[r2SCAN meta-GGA] CeHf3O8 (P1): cV(298 K) = 0.289 kJ/(kg K)